| Crystal | Symmetry | Case | Theory | Mean atomic volume [Å³ per atom] |
|---|---|---|---|---|
| TiNbSi₄ | C2/m | +3% biaxial strain in the (001) plane | MACE-MPA-0 (machine-learned potential) | 15 |